At the r2SCAN meta-GGA level, an extra Ga atom in amorphous Ni50Zr50 (relaxed from the largest voids, mean over sites) (remark: a learned potential made the glass) shows a Q_B(Ga) at the TS of the lowest-E_a hop of -0.68 e, a Bader volume of Ga at the transition state of the easiest hop of 18.2 Å3, a Ga magnetic moment at the saddle point of the easiest hop of 0 μ_B and a shortest interatomic distance to Ga at the saddle point of the minimum-barrier jump of 2.30 angstrom. At the r2SCAN meta-GGA level, In on Ga's site next to interstitial O in β-Ga2O3 [C2/m] (charge -2, on the O site with 3 Ga at 1.84 to 1.94 Å and the Ga site with 6 O at 1.94 to 2.07 Å, atom: Ga with 5 O at 1.88 to 1.94 Å, 1.9 Å from the defect) shows a net Bader charge on Ga in the ground state of 1.95 e and a Δq_Bader(Ga) relative to the pristine bulk of 0.04 e. At the r2SCAN meta-GGA level, Cu on Ga's site next to S on As's site in zinc-blende GaAs [F-43m] (charge -1) shows an average Bader charge of 3 Ga atoms 3.0 Å from the defect center of 0.76 e, an average Bader charge of 3 As atoms 3.0 Å from the defect center of -0.59 e, an average Bader charge of 6 Ga atoms 4.2 Å from the defect center of 0.65 e and an average Bader charge of 3 As atoms 5.0 Å from the defect center of -0.67 e. According to r2SCAN on r2SCAN+rVV10 geometries, a surface Ga atom (bonded to H and 3 N; 0.1 Å above the adsorbate-free surface's top heavy atom; one of 2 alike) beside reacted trisilylamine (split into H7NSi3 (on N) and 2 × H (on Ga)) on clean (101̄0) surface of GaN (coverage 1.01 per nm²) (remark: other products may be lower) has a Ga Bader charge (ground state) of 1.46 e and a final-state Bader charge of Ga, including the core-hole charge of 1.77 e.